DFT results

[r2SCAN+rVV10] 3R-MoS₂, germanium substitutional on molybdenum (Ge(Mo)), 1 in 16 (remark: doubtful: it includes the strain energy of another functional's geometry): substitution energy = 5.29 eV
[HSE06] ordered Sc₀.₂₅In₀.₅Ga₀.₂₅N in R3m, cadmium substitutional on indium (Cd(In)) (site 2 of 2), 1 in 8 (remark: doubtful: it includes the strain energy of another functional's geometry): substitution energy = 2.17 eV
[PET-OMat-S (machine-learned potential)] Ta₂W₅ in R3̄m, hafnium substitutional on tungsten (Hf(W)) (next to 4 Ta and 4 W), 1 in 20: substitution energy = 0.67 eV
[SevenNet-l3i5+D3(BJ) (machine-learned potential)] NaH3N2C2O3 in P21/m, As substituting for O (site 1 of 3), 1 in 12: substitution energy = 3.24 eV
[mBEEF] wurtz-kesterite Ag₂FeSiS₄, bismuth substitutional on silicon (Bi(Si)), 1 in 4 (remark: doubtful: it includes the strain energy of another functional's geometry): substitution energy = 2.41 eV
[HSE06] Mg₂Pd₅P₂ in P4/mmm, silver substitutional on palladium (Ag(Pd)) (14-fold site), 1 in 20: substitution energy = 0.92 eV
[HSE06] TiRhPdGa in I4̄m2, lead substitutional on gallium (Pb(Ga)), 1 in 8: substitution energy = 1.98 eV
[LDA] Pd₂In₃ in P3̄m1, rhenium substitutional on palladium (Re(Pd)), 1 in 12 (remark: doubtful: it includes the strain energy of another functional's geometry): substitution energy = 2.85 eV
[PBEsol] GdBiO₄ in C2/c, antimony substitutional on bismuth (Sb(Bi)), 1 in 4: substitution energy = -1.95 eV
[r²SCAN] ordered In₀.₈Al₀.₂P₀.₆Sb₀.₄ in I4̄m2, germanium substitutional on antimony (Ge(Sb)), 1 in 6: substitution energy = 0.84 eV
[LDA] Sc₃InS₆ in R3, arsenic substitutional on sulfur (As(S)) (site 2 of 2), 1 in 24 (remark: doubtful: it includes the strain energy of another functional's geometry): substitution energy = 2.85 eV
[optB88-vdW] As₂Se₃ in C2/m, rhenium substitutional on arsenic (Re(As)) (6-fold site), 1 in 12 (remark: doubtful: it includes the strain energy of another functional's geometry): substitution energy = 0.89 eV
[WC] Ag₂HPO₄ in P3₁12, cadmium substitutional on silver (Cd(Ag)) (5-fold site), 1 in 6 (remark: doubtful: it includes the strain energy of another functional's geometry): substitution energy = -0.85 eV
[r2SCAN+rVV10] SbAsS₃ in Pnma, bismuth substitutional on antimony (Bi(Sb)), 1 in 8 (remark: doubtful: the cells may differ in a second way, such as a distortion that only some of them made, so their differences needn't come from the stated change): substitution energy = -0.36 eV
[SevenNet-l3i5 (machine-learned potential)] CdO in Fm3̄m, gadolinium substitutional on cadmium (Gd(Cd)), 1 in 16: substitution energy = -5.33 eV
[r²SCAN] In4Al3P3As4 in Cm, Ge substituting for Al (site 2 of 3), 1 in 9: substitution energy = 2.00 eV